Task: estimate the hybrid DFT (HSE06) result for rhombohedral Y₂O₃ (space group R3̄c, rhombohedral).
Answer: computed direct band gap 6.220 eV
In the lab, Y2O3 (cubic, Ia-3) shows a band gap of 5.6 eV.

Q: What does B3LYP give for 2H-WSe₂?
A: The computed direct band gap is 2.535 eV.
In the lab, it shows a smallest direct gap of 1.71 eV (2H, 77 K, A exciton transition energy, exciton binding not added).

Q: What does DFT-PBE give for tetragonal Al₃NAs₂ (space group I4̄m2, tetragonal)?
A: The lowest ω_opt(Γ) (< 0 if imaginary) is 84.35 1/cm.

Q: What does DFT (LDA) give for ZrSnSe4 (space group P-4m2) (on the lattice of ZrSnS4)?
A: The DOS within ~0.2 eV of EF is 0.191 states/eV per atom.

Q: What does DFT-PBEsol give for tetragonal La₂NiZnSb₄ (space group P4̄m2, tetragonal) ((110) plane strained biaxially by -2.4%, remaining dimensions unchanged)?
A: The mean distance to the closest neighbouring atom is 2.846 Å, the shortest Ni–neighbor distance in the first coordination shell is 2.633 Å and the maximum distance from Ni to its first-shell neighbors is 2.633 Å.

Q: What does DFT-PBE give for Ni3Si (space group Pm-3m) (remark: without LO-TO splitting)?
A: The top zone-centre optical mode is 318 1/cm.

Q: What does SCAN give for a 2D slab of W₂SSe₃?
A: The electron band mass is 0.30 m_e.

Q: What does DFT-PBE give for orthorhombic CrTi₂TaC₄ (space group Cmmm, orthorhombic)?
A: The lattice parameter along the a axis is 6.080 Å, the unit-cell edge length b is 8.634 Å, the unit-cell parameter c is 3.073 Å, the ρ is 7.756 g/cm3, the mean distance to the closest neighbouring atom is 2.142 Å and the shortest Cr–neighbor distance in the first coordination shell is 2.124 Å.

Task: estimate the DFT-PBEsol result for cubic B₄PN₃ (space group P4̄3m, cubic).
Answer: average volume per atom 7.3 Å^3/atom

Q: What does DFT (LDA) give for trigonal LaYO₃ (space group P3m1, trigonal)?
A: The electron band mass is 0.96 m_e.

Task: estimate the DFT-PBEsol result for HfO2 (space group P42/nmc) (+0.8% biaxial strain in the (001) plane).
Answer: computed electronic band gap 4.46 eV
Experiment gives unstrained HfO2 (monoclinic, P21/c) a band gap of 5.7 eV.

Q: What does revTPSS give for tetragonal WMoGeSi₃ (space group P4mm, tetragonal) ((001) plane strained biaxially by +2%, remaining dimensions unchanged)?
A: The DOS within ~0.2 eV of EF is 0.105 states/eV per atom.